Calculated properties

When SnC$_5$Si$_2$ (space group I$\bar{4}$) is calculated with GFN1-xTB (tight binding), the transverse speed of sound in a polycrystal is 5.531 km/s and the elastic Debye temperature is 847.1 K.
When ordered Au$_4$Cu$_3$In$_{0.5}$Ga$_{0.5}$ (space group Cmmm) is calculated with SevenNet-l3i5 (machine-learned potential) (remark: doubtful: it relaxed to a cell whose proportions differ from the given one's by over 8%), the transverse speed of sound in a polycrystal is 1.152 km/s and the elastic Debye temperature is 155.1 K.
When Ir$_8$Ru$_2$Fe (space group Cm) is calculated with MACE-MPA-0 (machine-learned potential) (remark: not the ground state), the transverse speed of sound in a polycrystal is 3.394 km/s and the elastic Debye temperature is 464.0 K.
We ran PET-MAD-S 1.6 (machine-learned potential) on AgZnCdGaTe4 (space group Pm) and found that its transverse speed of sound in a polycrystal is 1.590 km/s and its elastic Debye temperature is 168.4 K.
When ZnCa$_2$NAs (space group P2$_1$/m) is calculated with DFT-PBEsol, the transverse speed of sound in a polycrystal is 3.159 km/s and the elastic Debye temperature is 390.3 K.
When V$_3$Ta$_3$Si$_2$ (space group R32) is calculated with DFT-r2SCAN, the transverse speed of sound in a polycrystal is 2.532 km/s and the elastic Debye temperature is 345.6 K.
We ran PET-OMat-S (machine-learned potential) on Sr4Cu4BiSb3 (space group Imm2) and found that its transverse speed of sound in a polycrystal is 2.232 km/s and its elastic Debye temperature is 245.6 K.
We ran MACE-MPA-0 (machine-learned potential) on Pt$_2$CoW (space group Cmcm) and found that its transverse speed of sound in a polycrystal is 2.573 km/s and its elastic Debye temperature is 353.5 K.
We ran DFT-r2SCAN on Ca$_3$Ba$_3$As$_4$P$_2$ (space group R32) and found that its transverse speed of sound in a polycrystal is 2.557 km/s and its elastic Debye temperature is 269.8 K.
When ordered Rb$_3$Ta$_{0.5}$Nb$_{0.5}$Se$_3$Te (space group Cm) is calculated with PET-OMAD-S+D3(BJ) (machine-learned potential), the transverse speed of sound in a polycrystal is 1.374 km/s and the elastic Debye temperature is 141.3 K.
When ordered Rb$_{0.75}$K$_{0.25}$Na$_{0.5}$Li$_{0.5}$Te (space group Fmm2) is calculated with PET-OMat-S (machine-learned potential), the transverse speed of sound in a polycrystal is 1.599 km/s and the elastic Debye temperature is 161.7 K.
When Pd$_3$Ni$_2$CoTi$_6$ (space group Cmmm) is calculated with EAM (force field) (remark: doubtful: it relaxed to a cell whose proportions differ from the given one's by over 8%), the transverse speed of sound in a polycrystal is 2.097 km/s and the elastic Debye temperature is 283.4 K.
We ran PET-OMat-S (machine-learned potential) on ordered LiGaSTe$_{0.75}$Se$_{0.25}$ (space group P1) and found that its transverse speed of sound in a polycrystal is 2.173 km/s and its elastic Debye temperature is 248.4 K.
We ran DFT-PBEsol on ordered Cs$_{0.75}$Rb$_{0.25}$F$_2$ (space group Immm) and found that its transverse speed of sound in a polycrystal is 1.768 km/s and its elastic Debye temperature is 215.4 K.
We ran DFT-r2SCAN on Pd4AgAu3Zn2 (space group Amm2) and found that its transverse speed of sound in a polycrystal is 1.792 km/s and its elastic Debye temperature is 241.2 K.
When Sn$_5$In$_3$Pt$_4$Rh$_2$ (space group Pm) is calculated with PET-OMat-S (machine-learned potential), the transverse speed of sound in a polycrystal is 1.651 km/s and the elastic Debye temperature is 199.5 K.